DFT results

WSe2, recoiling Se atom, 2H, PKA with 3 W neighbours, 150 atoms, T = 0 K, r2SCAN+rVV10 lattice, direction [-1 0.04 0.96 0.42], 4° from the closest bond vector, passing 0.2 Å from the W atom 2.5 Å ahead, one run with E_PKA = 35.7 eV by RPBE on r2SCAN geometries (remark: not checked against measurements) → total formation energy of the relaxed residual defects 9.01 eV
ZnGaInO4, recoiling O atom, layered, ordered Ga/Zn sites, lattice constants b < a < c, 2 Ga + 2 Zn neighbours, 182 atoms, T = 0 K, PKA direction [0.08 1 0.03], 40° from the nearest bond direction, impact parameter 0.6 Å on the O atom 3.2 Å along the path, single run with E_PKA = 17.2 eV by HSE06 on r2SCAN geometries (remark: not checked against measurements) → total formation energy of the relaxed residual defects 5.89 eV
WS2, recoiling W atom, 2H polytype, coordination 6 to S, 150-atom box at 0 K, r2SCAN+rVV10-relaxed lattice, recoil direction about 3° from [10-10], 65° away from a neighbour bond, impact parameter 1.4 Å relative to the W atom 2.8 Å ahead, single 35.7 eV recoil trajectory by RPBE on r2SCAN geometries (remark: not checked against measurements) → total formation energy of the relaxed residual defects 9.80 eV
Sb2Te3, recoiling Te atom, tetradymite, 3 Sb neighbours, 140 atoms, 0 K, r2SCAN+rVV10 lattice, kick ~3° from a bond line, directed away from the bonded atom, 86° off the nearest bond, θ = 122° from c, impact parameter 1.2 Å at the Te atom 3.7 Å downstream by r2SCAN molecular dynamics (remark: not checked against measurements) → E_stored (relaxed defects, E_PKA = 11.9 eV) 3.27 eV
AlF3, recoiling Al atom, α-AlF3, CN = 6 (F), 176 atoms, 0 K, knock-on along the Miller–Bravais direction [1 -0.81 -0.19 0.09], 38° from the closest bond, miss distance 1.0 Å to the F atom 3.4 Å in front, one MD run with 42.8 eV PKA energy by RPBE on r2SCAN geometries (remark: not checked against measurements) → total formation energy of the relaxed residual defects 5.52 eV
GaN (No. 186), recoiling N atom, wurtzite lattice, 4 Ga nearest neighbours, simulation cell of 192 atoms at 0 K, initial velocity at roughly 3° to [000-1] and 3° to the direction towards a bonded neighbour, along a line passing 0.1 Å from the Ga atom 1.9 Å in front, a single 74 eV recoil event by PBEsol on r2SCAN geometries (remark: not checked against measurements) → total formation energy of the relaxed residual defects 7.39 eV
AlSb (F-43m), recoiling Sb atom, bonded to 4 Al, 144-atom cell at 0 K, kicked about 3° off [100], 52° from pointing at a bonded neighbour, on a line that passes 2.0 Å from the Al atom 4.7 Å ahead, one trajectory after a recoil of 13.1 eV by HSE06 on r2SCAN geometries (remark: not checked against measurements) → total formation energy of the relaxed residual defects 7.48 eV
GaInAs2, recoiling Ga atom, CuAu-ordered zinc blende, 4 As nearest neighbours, 144-atom supercell at 0 K, recoil along [-0.75 1 0.93], 65° from the nearest bond direction, impact parameter 2.0 Å to the In atom 3.6 Å ahead, single trajectory, 8.29 eV recoil energy by HSE06 on r2SCAN geometries (remark: not checked against measurements) → total formation energy of the relaxed residual defects 4.89 eV
HfO2, recoiling Hf atom, monoclinic (baddeleyite), β = 99° with a < b < c, 7-coordinated by O, N = 192, T = 0 K, recoil direction d = [-0.6 -0.44 1], 25° from the direction to a bonded neighbour, 0.9 Å miss distance from the O atom 2.0 Å ahead, one trajectory, recoil energy 17.2 eV by RPBE on r2SCAN geometries (remark: not checked against measurements) → total formation energy of the relaxed residual defects 2.86 eV